Sn5B2O13 in P2 / DFT (r2SCAN) / ΔHf -1.98 eV atom⁻¹
Hf2Nb4Ge6Sb5Te in P4mm / DFT (r2SCAN) / ΔHf -0.43 eV atom⁻¹
Zr5N6 in P63/mmc / DFT (r2SCAN) / ΔHf -1.63 eV atom⁻¹
Ba5BeTa24O66 in P1 / DFT (r2SCAN) / ΔHf -3.15 eV atom⁻¹
PbGeTeO6 in P312 / r2SCAN+rVV10 / ΔHf -1.50 eV atom⁻¹
LiMgGaP2 in Fdd2 / DFT (r2SCAN) / ΔHf -0.67 eV atom⁻¹
TbIrSe3 in Pnma / r2SCAN+rVV10 / ΔHf -1.24 eV atom⁻¹
CsPrRu4SiAs3 in P4mm / DFT (r2SCAN) / ΔHf -0.72 eV atom⁻¹
B2 MgTl in Pm-3m / DFT (r2SCAN) / ΔHf -0.03 eV atom⁻¹; vs observed: formation enthalpy = -12 kcal/mol (298 K)
Cd4Ta3SbO14 in Pmma / DFT (r2SCAN) / ΔHf -2.27 eV atom⁻¹
BeSiP2 in I-42d / DFT (r2SCAN) / ΔHf -0.45 eV atom⁻¹
Cs2Pd9Pt4Rh2Te30 in P-31m / r2SCAN+rVV10 / ΔHf -0.43 eV atom⁻¹
Co4GeP3 in P21/m / DFT (r2SCAN) / ΔHf -0.44 eV atom⁻¹
ilmenite-type MnGeO3 in R-3 / hybrid DFT (HSE06) / ΔHf -1.84 eV atom⁻¹
NiCr3Ru4(BO3)8 in R-3 / DFT (r2SCAN) / ΔHf -2.06 eV atom⁻¹
Ti3Ge7TcSiF32 in Cm / r2SCAN+rVV10 / ΔHf -2.79 eV atom⁻¹
NiCu2Au5 in P4/mmm / DFT (r2SCAN) / ΔHf 0.00 eV atom⁻¹
ZnSb2O6 in P42/mnm / hybrid DFT (HSE06) / ΔHf -1.45 eV atom⁻¹
Mg2BeZn3P4 in P-3m1 / DFT (r2SCAN) / ΔHf -0.49 eV atom⁻¹
CuPSe2 in C2/c / r2SCAN+rVV10 / ΔHf -0.19 eV atom⁻¹
NaAgSnTe2 in Pnma / r2SCAN+rVV10 / ΔHf -0.49 eV atom⁻¹
ZrTaRu2 in Fm-3m / DFT (r2SCAN) / ΔHf -0.52 eV atom⁻¹
SnTe in Ama2 / r2SCAN+rVV10 / ΔHf -0.26 eV atom⁻¹; vs observed: SnTe (Fm-3m): formation enthalpy = -60.7 kJ/mol, or -0.315 eV/atom (298 K)
TlNi3S4 in Fmm2 / DFT (r2SCAN) / ΔHf -0.42 eV atom⁻¹
LiBaP in P63/mmc / DFT (r2SCAN) / ΔHf -1.10 eV atom⁻¹
CoNi3Ga4 in Im-3m / DFT (r2SCAN) / ΔHf -0.32 eV atom⁻¹
CaSi2Se5 in Pbam / DFT (r2SCAN) / ΔHf -0.95 eV atom⁻¹
Cs3Pa3As2P4 in P-3m1 / DFT (r2SCAN) / ΔHf -1.02 eV atom⁻¹
W4Sb3As3Te2Se6 in P3 / r2SCAN+rVV10 / ΔHf -0.28 eV atom⁻¹
SrLa6Zr7N14 in R-3 / DFT (r2SCAN) / ΔHf -1.73 eV atom⁻¹
Co2Ti3O8 in R-3m / r2SCAN+U / ΔHf -2.59 eV atom⁻¹
W2Cr3Ga in P63/mmc / revTPSS / ΔHf -0.02 eV atom⁻¹